| Formula | Symmetry | System | Theory | Remark | p-projected spin magnetization within the atom's PAW sphere [electrons] |
|---|---|---|---|---|---|
| alpha-quartz GeO2 | P3121 | S on O's site, charge +1, spin 1/2, about C1 symmetry, nucleus: O with 2 Ge at 1.74 to 1.75 Å, 2.98 Å from the atom with the most spin | HSE06 hybrid DFT | a lower, rearranged state exists | 0.023 |
| monoclinic HfO₂ | - | palladium dopant on a hafnium site, charge -3, spin 1/2, about C1 symmetry, nucleus: O with 3 Hf at 2.11 to 2.16 Å and 1 Pd at 2.26 Å, 2.26 Å from the atom with the most spin | HSE06 hybrid DFT | - | 0.056 |
| wurtzite AlN | P6₃mc | hafnium–yttrium defect pair (Hf_Al–Y_Al), charge 0, spin 1/2, about C1 symmetry, nucleus: N with 3 Al at 1.87 to 1.89 Å and 1 Hf at 2.10 Å, 2.1 Å from the atom with the most spin | HSE06 hybrid DFT | - | 0.017 |
| α-Al₂O₃ | R-3c | germanium–oxygen defect pair (Ge_Al–Oᵢ), charge 0, spin 1/2, about C1 symmetry, nucleus: O with 1 O at 1.85 Å and 3 Al at 1.85 to 2.01 Å, part of the defect and with the most spin | HSE06 hybrid DFT | this charge is never the stable one | 0.457 |